First-principles data

compound & space group & case & method & remark & result \\
\hline
Hf$_3$Ni$_2$Ga & P4/mmm, no. 123 & - & GGA-PBEsol & - & B$_0$ 145 GPa \\
LaYNb$_4$Ru$_6$ & I4/mmm, no. 139 & - & r2SCAN+SOC & - & density of states within about 0.4 eV of the Fermi energy 0.641 states/eV per atom \\
MgSn$_2$S$_3$ & I4/mmm, no. 139 & - & PET-OMAD-S (machine-learned potential) & - & elastic constant C$_{11}$ 94.53 GPa; elastic constant C$_{12}$ 59.19 GPa; elastic constant C$_{13}$ 25.35 GPa; elastic constant C$_{33}$ 94.02 GPa; elastic constant C$_{44}$ -18.28 GPa \\
CdPbSeTe & P3m1, no. 156 & pressure: 3 GPa & rVV10 & without LO-TO splitting & ω$_{max}$(Γ) 169 cm-1 \\
ordered Si$_{0.5}$Ge$_{0.3}$Sn$_{0.2}$ & R3m, no. 160 & pressure: 4 GPa & r²SCAN & - & density of states within about 0.2 eV of the Fermi energy 0.061 states/eV per atom \\
Sn6SiO8 & F-43m & at 5 GPa & r²SCAN & - & calculated smallest direct gap 1.558 eV \\
Fe$_2$CoPt$_2$Ni & P4mm, no. 99 & - & EAM (force field) & without LO-TO splitting & ω$_{max}$(Γ) 292 cm-1 \\
CaPtH4 & Immm & - & GGA-PBEsol & - & B$_0$ 50 GPa \\